First-principles data

At the r2SCAN meta-GGA level, 211 MAX phase Ta2AlC shows a heat of formation of -0.59 eV atom⁻¹.
According to r2SCAN meta-GGA, Cu3TiTa3O11 (C2) has a heat of formation of -2.42 eV atom⁻¹.
At the r2SCAN meta-GGA level, LiCu2Al (Fm-3m) shows a heat of formation of -0.21 eV atom⁻¹.
At the r2SCAN meta-GGA level, LaTa3O9 (Pmmm) shows a heat of formation of -3.31 eV atom⁻¹.
At the HSE06+D3 level, HgGa2Se2 (P63/mmc) shows a heat of formation of -0.45 eV atom⁻¹.
At the r2SCAN meta-GGA level, LaRu2Ga2B (P4/mmm) shows a heat of formation of -0.68 eV atom⁻¹.
According to r2SCAN meta-GGA, MgGa2SiP4 (I-42m) has a heat of formation of -0.51 eV atom⁻¹.
According to r2SCAN meta-GGA, LiHoMgWN4 (Pna21) has a heat of formation of -1.20 eV atom⁻¹.